DFT results

cubic perovskite CsGeBr3 by rev-vdW-DF2 -> volume 34.4 Å^3/atom
cubic HgI (Pm-3m, cubic) by DFT (LDA) -> DOS within ~0.2 eV of EF 0.331 states/eV per atom, average vF 8.618 10⁵ m/s
L10 PtZn by DFT-PBE -> DOS within ~0.2 eV of EF 0.227 states/eV per atom, average vF 11.22 10⁵ m/s, VRH shear modulus G 64.25 GPa, Hill Young's modulus EH 171.8 GPa, elastic stiffness c11 293.0 GPa, elastic stiffness c12 96.16 GPa
tetragonal CsAgFCl (P4/mmm, tetragonal) by GW (G0W0@PBEsol) -> calculated band gap 2.95 eV
orthorhombic ZrTaSi4 (Pmma, orthorhombic) by DFT (LDA) -> DOS within ~0.4 eV of EF 0.391 states/eV per atom
cubic K2WCl6 (Fm-3m, cubic) by DFT-PBEsol -> volume 24.9 Å^3/atom
trigonal LaYAl2O6 (P-3m1, trigonal) by DFT-PBEsol -> orientationally averaged effective hole mass (harmonic average) 1.624 m_0
CdHgI4 (P-4m2) by PBE+D3 (remark: without LO-TO splitting) -> ω_max(Γ) 164 cm⁻¹
In3GaSe4, sheet by HSE06@PBE (remark: doubtful) -> IP 6.40 eV
SnSSe, two-dimensional (2D) nanosheet by DFT-PBE (remark: doubtful) -> IP 5.98 eV
cubic SiSn (Pm-3m, cubic) by rSCAN (remark: doubtful) -> DOS within ~0.2 eV of EF 0.494 states/eV per atom
rhombohedral HfZr2V2N5 (R-3m, rhombohedral) by rSCAN -> calculated band gap 0.00 eV